Computed values

RhSbSe in P2₁3 was studied in DFT-r2SCAN, where its ion-clamped dielectric constant (r²SCAN) equals 19.70.